First-principles data

Q: What does G0W0 from r2SCAN give for B1 F4 Sb1 Zn2 (P2<sub>1</sub>2<sub>1</sub>2<sub>1</sub>, no. 19)?
A: The computed smallest vertical QP gap minus fundamental QP gap (G₀W₀ without e–h interaction) is 0.14 eV.

Q: What does G0W0 from r2SCAN give for ordered Cs<sub>2</sub>Te<sub>0.5</sub>S<sub>2.5</sub> (P1, no. 1)?
A: The computed smallest vertical QP gap minus fundamental QP gap (G₀W₀ without e–h interaction) is 0.00 eV.

Task: estimate the G0W0 from r2SCAN result for elpasolite Cs2KScCl6 (Fm-3m).
Answer: computed smallest vertical QP gap minus fundamental QP gap (G₀W₀ without e–h interaction) 0.00 eV

Q: What does G0W0 from r2SCAN give for Cs2 F1 N1 O3 (Cm, no. 8)?
A: The computed smallest vertical QP gap minus fundamental QP gap (G₀W₀ without e–h interaction) is 0.00 eV.

Task: estimate the G0W0 from r2SCAN result for Ag1 Ba2 Cl1 O2 (R-3m, no. 166).
Answer: computed smallest vertical QP gap minus fundamental QP gap (G₀W₀ without e–h interaction) 0.00 eV

Q: What does G0W0 from r2SCAN give for Ba2 O6 Te1 Zn1 (Fm-3m, no. 225)?
A: The computed smallest vertical QP gap minus fundamental QP gap (G₀W₀ without e–h interaction) is 0.00 eV.

Q: What does G0W0 from r2SCAN give for LiCuO2 (P21/c)?
A: The computed smallest vertical QP gap minus fundamental QP gap (G₀W₀ without e–h interaction) is 0.07 eV.

Q: What does G0W0 from r2SCAN give for O3 W1 (R3, no. 146)?
A: The computed smallest vertical QP gap minus fundamental QP gap (G₀W₀ without e–h interaction) is 0.00 eV.

Q: What does G0W0 from r2SCAN give for Al1 O3 Sb1 (R-3, no. 148)?
A: The computed smallest vertical QP gap minus fundamental QP gap (G₀W₀ without e–h interaction) is 0.83 eV.

Q: What does G0W0 from r2SCAN give for ZnC<sub>2</sub>PH<sub>6</sub>Cl (Cmc2<sub>1</sub>, no. 36)?
A: The computed smallest vertical QP gap minus fundamental QP gap (G₀W₀ without e–h interaction) is 0.09 eV.

Q: What does G0W0 from r2SCAN give for C1 Cs2 N4 (Pnma, no. 62)?
A: The computed smallest vertical QP gap minus fundamental QP gap (G₀W₀ without e–h interaction) is 0.00 eV.